DFT results

| Formula | Symmetry | observed | Theory | Formation energy [eV per atom] |
|---|---|---|---|---|
| LiIn | Fd-3m | - | MS2 | -0.29 |
| 1T-CrTe2 | - | - | AM05 | -0.12 |
| yellow-phase CsSnI3 | Pnma | - | vdW-DF3-opt2 | -0.98 |
| Hg3Te4Tl2 | C2/c | - | rVV10 | -0.15 |
| wurtzite CdS | P63mc | formation enthalpy -161.9 kJ/mol (hexagonal) | revPBE | -0.64 |
| cubic Co3O4 | - | formation enthalpy -891 kJ/mol (298 K) | vdW-DF3-opt2 | -1.21 |
| AlB2-type VB2 | P6/mmm | formation enthalpy -203.9 kJ/mol (hexagonal) | r2SCAN-L | -0.71 |
| delta-NTa | Fm-3m | NTa (phase not stated): formation enthalpy -58.2 kcal/mol (298 K) | MS2 | -0.87 |
| wulfenite (MoO4Pb) | - | formation enthalpy -1049 kJ/mol, or -1.812 eV/atom (tetragonal) | BLYP | -1.99 |
| zinc-blende CdTe | F-43m | formation enthalpy -92.5 kJ/mol (single crystal, 298 K) | r2SCAN+rVV10, corrected for spin-orbit coupling | -0.51 |
| alpha-SSn | - | formation enthalpy -105 kJ/mol | BLYP | -0.46 |
| HoN | Fm-3m | formation enthalpy -356 kJ/mol, or -1.84 eV/atom (rock salt) | DFT-PBEsol | -1.88 |